First-principles data

amorphous SiO2 with 4.1 OH per nm², reaction O-H* + RuO4 → O-RuO3(OH)* at a full inhibitor layer of benzotriazole (bound by benzotriazole + OH* → C6H4N3* + H2O; 2.1 per nm²), less one molecule per cell,, 1.45 nm² cell, gas at 10 Pa by transition-state theory on optB88-vdW//r²SCAN+rVV10 (remark: not checked against measurements; one patch of a glass that a learned potential made; the product can fall back, so it assumes a further step that takes 1 s; the reference layer relaxed to a lower form; the slab has a lower form; with estimated vibrations) -> log10 of the net rate per site in s⁻¹ at 150 °C, ignoring competing reactions -19.3, log10 of the net rate per site in s⁻¹ at 250 °C, ignoring competing reactions -17.9, log10 of the net rate per site in s⁻¹ at 350 °C, ignoring competing reactions -17.0
amorphous Si3N4 with 4.3×10¹⁴ cm⁻² NH2 and 4.3×10¹⁴ cm⁻² NH, reaction [CH3O3S]* + HfCl4 → Cl* + [CH3O3S]HfCl3 at a full inhibitor layer of methanesulfonic acid (bound by MeSO3H + NH2* → CH3SO3* + NH3; 3.4 per nm²), 10 Pa gas pressure, 1.16 nm² cell by transition-state theory on HSE06-D3(BJ)//r²SCAN+rVV10 (remark: not checked against measurements; from a constrained structure, not a true saddle; its edge-sharing tetrahedra may be unusually reactive; one patch of a glass that a learned potential made; the slab has a lower form; with estimated vibrations) -> log10 of the net rate per site in s⁻¹ at 150 °C, ignoring competing reactions -10.0, log10 of the net rate per site in s⁻¹ at 250 °C, ignoring competing reactions -5.6, log10 of the net rate per site in s⁻¹ at 350 °C, ignoring competing reactions -3.8